Calculated properties

Calculations on the band of the antisymmetric Si-O stretch of O bonded to two Si (one mode per cell) at the reacting site after the step O-H* + SiMe3(OEt) → O-SiMe2(OEt)* + CH4 on amorphous SiO2 surface model (OH coverage = 4.1 nm⁻²) (1.5 nm² per periodic cell) with DFT (PBEsol) (remark: not checked against measurements; one small patch, and a learned potential made the glass; the product may have lower forms) yield a per-cell infrared absorption intensity for light polarized normal to the surface of 240 km/mol.